Computed values

compound  symmetry  theory  calculated Eg^dir [eV]
rhombohedral InSc3S6  No. 146  hybrid DFT (HSE06)  2.83